According to r2SCAN meta-GGA, Cd3Mg2Se3Te2 [R3m, #160] has an effective mass of electrons of 0.13 m_e.
According to MS1, GeHfRu2(110) surface [Fm-3m, #225] (8.8 Å film) has a density of electronic states g(E) within roughly 0.2 eV on either side of the Fermi level of 0.455 states/eV per atom.
According to GGA-PBEsol, a neutral Fe vacancy (next to 4 Co and 4 Fe) in Fe4Co3 [I4/mmm] (35-atom cell) has a density of electronic states g(E) within roughly 0.4 eV on either side of the Fermi level of 0.742 states/eV per atom, a spin polarization P close to the Fermi level of -48.78 %, a cell spin magnetic moment of 76.1 Bohr magnetons and a maximum local spin moment of 2.776 Bohr magnetons.
At the MS-PBEl level, a neutral Pb vacancy in PbRu2ZrO6 [R3] (40-atom cell) shows a density of electronic states g(E) within roughly 0.4 eV on either side of the Fermi level of 0.435 states/eV per atom, a spin polarization P close to the Fermi level of -60.01 %, a cell spin magnetic moment of 9.998 Bohr magnetons and a maximum local spin moment of 1.017 Bohr magnetons.
According to HSE06 hybrid DFT, NaSe [P63/mmc, #194] has a calculated minimum direct energy gap of 1.473 eV.
According to r²SCAN-L, Cr substituting for Mo (site 1 of 2) in WTiMo2S8 [P3m1] (1 in 6) (remark: doubtful: it includes the strain energy of another functional's geometry) has a substitution energy of 1.06 eV.
At the rVV10 level, an ultrathin sheet of Br4MgPb [P2/m, #10] (2 layers) shows an electron affinity χ of 3.92 eV.
At the HSE06 hybrid DFT level, a thin film exposing the (100) face of MgPSn (about 9 Å thick (on the ordered crystal's own axes)) shows a calculated E_gap of 0.00 eV.
According to r2SCAN meta-GGA, Ag2LaY3 [P4/mmm, #123] has a bulk modulus of 47 GPa.
According to HSE06 hybrid DFT, Ag4Al2Ga [Pm, #6] has a density of electronic states g(E) within roughly 0.4 eV on either side of the Fermi level of 0.248 states/eV per atom and an energy relative to the composition-weighted average of Ag4Al3 and Ag4Ga3 in their R3m forms of 2.395 meV/atom.
According to r²SCAN+rVV10, Co3ScTi2 [P4/mmm, #123] (remark: doubtful: it includes the strain energy of another functional's geometry) has a heat of formation of -0.42 eV atom⁻¹.
According to HSEsol, CoSi2Zr3(100) surface [Pnma, #62] (10.5 Å film) has an E_vac − EF of 4.04 eV.
At the r2SCAN meta-GGA level, CsK3NiO4 [Cm, #8] shows a heat of formation of -1.25 eV atom⁻¹.
According to GGA-PBEsol, GeO8SiSr4 [F222, #22] has an effective mass of electrons of 0.41 m_e.
According to r2SCAN meta-GGA, the (311) surface of WRh3 [Pm-3m] (10.4 Å film) has a specific surface energy of 2.85 J m-2.
At the SCAN+rVV10 level, a substitutional Hg impurity at the Ga site (4-fold site) in Ga3La2Pd4Si [C222, #21] (1 in 9) shows a density of electronic states g(E) within roughly 0.4 eV on either side of the Fermi level of 0.525 states/eV per atom.